r2SCAN+rVV10 run on AuCsBr4 in P21/c finished: net magnetic moment μ = 0.00 μB per atom
DFT (r2SCAN) run on Ir5Y2B4 in Fmmm finished: net magnetic moment μ = 0.00 μB per atom
DFT (PBE) run on β′-RuNb finished: net magnetic moment μ = 0.00 μB per atom
DFT (r2SCAN) run on ZrMgLa2O6 in R-3 finished: net magnetic moment μ = 0.00 μB per atom
r2SCAN+U run on ZrFeI4Br2 in C2/m finished: net magnetic moment μ = 0.00 μB per atom
r2SCAN+rVV10 run on UCuBr4 in C2/m finished: net magnetic moment μ = 0.00 μB per atom
DFT (r2SCAN) run on K2AgSe2O8 in C2/m finished: net magnetic moment μ = 0.00 μB per atom
DFT (r2SCAN) run on Ga2Fe6TiGe4 in P6/mmm finished: net magnetic moment μ = 0.00 μB per atom
DFT (r2SCAN) run on Mn2Ni6H5 in R-3m finished: net magnetic moment μ = 0.81 μB per atom
r2SCAN+rVV10 run on Li3ScB2O6 in P21/c finished: net magnetic moment μ = 0.00 μB per atom
r2SCAN+rVV10 run on InGd2 in P63/mmc finished: net magnetic moment μ = 5.12 μB per atom
DFT (r2SCAN) run on NaSb3O8 in R-3 finished: net magnetic moment μ = 0.00 μB per atom
DFT (PBE) run on MnNiZnO4 in Imma finished: net magnetic moment μ = 0.14 μB per atom; vs experiment: MnNiZnO4 (spinel, Fd-3m): saturation moment per atom = 0.124 μB
DFT (PBE) run on AlBe2LiS4 in Pmn21 finished: net magnetic moment μ = 0.00 μB per atom
DFT (PBE) run on Pt2Pd3RhSi3 in Amm2 finished: net magnetic moment μ = 0.00 μB per atom
DFT (PBE) run on CsCl-type MgLu finished: net magnetic moment μ = 0.00 μB per atom
r2SCAN+rVV10 run on IrSBr5 in P-1 finished: net magnetic moment μ = 0.00 μB per atom
DFT (r2SCAN) run on TlPd2Gd2 in P4/mbm finished: net magnetic moment μ = 0.00 μB per atom
r2SCAN+U run on Ni4Nd4O11 in P-1 (remark: 4f moments left out) finished: net magnetic moment μ = 0.21 μB per atom
DFT (r2SCAN) run on OsLi5O6 in C2/m finished: net magnetic moment μ = 0.00 μB per atom
DFT (r2SCAN) run on Li4PtSn3 in R-3m finished: net magnetic moment μ = 0.00 μB per atom
hybrid DFT (HSE06) run on K2CO3 in P63/mmc finished: net magnetic moment μ = 0.00 μB per atom
DFT (r2SCAN) run on Ru2Sc in Fd-3m (remark: the magnetic order is undecided) finished: net magnetic moment μ = 0.10 μB per atom
r2SCAN+U+rVV10 run on Fe2NaO4 in P-1 finished: net magnetic moment μ = 0.00 μB per atom